DFT results

Within r²SCAN+rVV10, PdCsI2Br6 in C2 is found to have an electron effective mass along a direction 6° from the reciprocal axis c* of 1.1 mₑ, an electron effective mass along b of 1.3 mₑ and an electron effective mass at 6° from the a axis of 9.3 mₑ.
InBa5Ge2 in I4/mcm was studied in r2SCAN meta-GGA, where its plasma frequency ωp equals 1.25 eV, its Fermi-surface rms average of vF equals 2.41 ×10⁵ m/s, its resistivity–mean free path product (ρλ) equals 86.4 ×10⁻¹⁶ Ω m², its lowest Drude plasma frequency equals 0.93 eV, its largest principal plasma frequency equals 1.38 eV and its best-axis ρλ equals 74.3 ×10⁻¹⁶ Ω m².
Within r2SCAN meta-GGA, Sn-119 Mossbauer data on SnTi4MgC2 in P-6m2 is found to have a tin isomer shift referenced to SnO2 or CaSnO3 of 2.05 mm/s, a QS(Sn) of 2.51 mm/s, an electric field gradient Vzz at Sn of -30.3 ×10²¹ V/m² and a Sn quadrupolar asymmetry parameter ηQ of 0.00.
Y2ScMg8 in C2/m was studied in r2SCAN meta-GGA, where its bandwidth of hyperbolic dispersion equals 0.00 eV and its average interband dielectric loss factor ε″ over the 800–2500 nm band equals 50.
Within r2SCAN meta-GGA, MnYBaS4 in P-1 is found to have a single-crystal elastic constant C24 of 13.1 GPa, a single-crystal elastic constant C25 of 1.1 GPa, a single-crystal elastic constant C26 of -1.1 GPa, a single-crystal elastic constant C34 of -0.3 GPa, a single-crystal elastic constant C35 of -0.3 GPa and a single-crystal elastic constant C36 of -0.7 GPa.
ULa3Cs4Se8 in R-3m was studied in r²SCAN+rVV10, where its Cs 5p electron count per atom (filled states) equals 6.0, its VBM-referenced center of mass of the occupied Cs 5p partial DOS equals -9.91 eV, its La 5d electron count per atom (filled states) equals 1.7, its La 4f electron count per atom (filled states) equals 0.2, its VBM-referenced center of mass of the occupied La 4f partial DOS equals -2.59 eV and its U 6d electron count per atom (filled states) equals 1.9.
BaMgZnBi2 in P3m1 was studied in r²SCAN+rVV10, where its imaginary part of the interband dielectric function at 3 eV equals 17 and its imaginary part of the interband dielectric function at 5 eV equals 8.4.
Within r2SCAN meta-GGA, Au2Mg3Ca in Pmc21 is found to have an imaginary part of the interband dielectric function at 0.5 eV of 87, an imaginary part of the interband dielectric function at 0.75 eV of 41, an imaginary part of the interband dielectric function at 1 eV of 35, an imaginary part of the interband dielectric function at 1.25 eV of 29, an imaginary part of the interband dielectric function at 1.5 eV of 19 and an imaginary part of the interband dielectric function at 2 eV of 14.
HfSn(BO3)2 in R-3 was studied in r2SCAN meta-GGA, where its electric field gradient Vzz at B equals 2.71 ×10²¹ V/m², its B quadrupolar asymmetry parameter ηQ equals 0.00, its unsigned quadrupole coupling constant (QCC) of B equals 2.66 MHz, its highest pure quadrupole resonance frequency of boron equals 1.33 MHz, its electric field gradient Vzz at O equals -5.45 ×10²¹ V/m² and its O quadrupolar asymmetry parameter ηQ equals 0.88.
C30H36Cl4Mn2N6 in P-1 was studied in r²SCAN+rVV10 shifted to the HSE06 gap, where its n∞ equals 1.69, its optical dielectric constant equals 2.87, its 589 nm refractive index equals 1.72, its long-wavelength refractive-index anisotropy equals 0.191, its double refraction for 589 nm light equals 0.208 and its Abbe's number equals 35.
Pu2AgCsS4 in Cmcm was studied in r²SCAN+rVV10, where its mean Bader atomic volume of cesium equals 33.8 Å^3, its mean Bader atomic volume of silver equals 19.2 Å^3, its mean Bader atomic volume of plutonium equals 21.1 Å^3 and its mean Bader atomic volume of sulfur equals 28.7 Å^3.
Within HSE06 hybrid DFT, C13H18ClNO2S in P-1 is found to have a computed smallest direct band-gap energy Eg,dir of 5.19 eV and a computed band gap with SOC of 5.15 eV.
C12H20N6O8S2Zn in C2/m was studied in r²SCAN+rVV10, where its VB1–VB2 splitting equals 0.03 eV.
Within r²SCAN+rVV10, Pu2LiCs3S6 in C2/m is found to have a net magnetic moment μ of 0.67 μ_B/atom.
Within r²SCAN+rVV10, Rb3K2NaI6 in C2/m is found to have an E_form of -1.65 eV/atom.
Within r2SCAN meta-GGA, LuAP in P63/mmc is found to have a mean Bader charge on lutetium atoms of 2.21 e, a mean Bader charge on aluminum atoms of 2.57 e and a mean Bader charge on oxygen atoms of -1.59 e.